Calculations on the tantalum aluminum silicide TaAlSi (P3212) with N12 yield a density of states within about 0.2 eV of the Fermi energy of 0.439 states/eV per atom.

With r2SCAN meta-GGA, we obtain for Br5ClMgPb2 (Cm) an E_form of -1.4 eV per atom.

With evGW0@r2SCAN, we obtain for CaSe4TeZn4 (Imm2) a calculated E_g^dir of 2.366 eV.

Calculations on ScTiCo4 (F-43m) with DFT (PBEsol) yield a lowest zone-center optical phonon frequency (negative if imaginary) of 107.0 cm^-1.

Calculations on alpha-germanium telluride (R3m) ([1-100] axis strained uniaxially by -0.5%) with HSE06 hybrid DFT yield a calculated bandgap of 0.7 eV. Experiment gives unstrained GeTe (R3m) an optical gap of 0.8 eV (crystalline, approximate absorption edge, probably Burstein-shifted above the true gap).

Calculations on HfVSnS6 (R3) with r2SCAN+D3(BJ) yield an E_form of -1.1 eV per atom.

With HSE12s, we obtain for the copper hafnium phosphide Cu2HfP2 (P-3m1) a density of states within about 0.2 eV of the Fermi energy of 0.079 states/eV per atom.

With HSE06 hybrid DFT, we obtain for Lu3ScS3O4 (Amm2) a mean separation ⟨d⟩ between scandium and its 4 closest neighbors of 2.079 angstrom.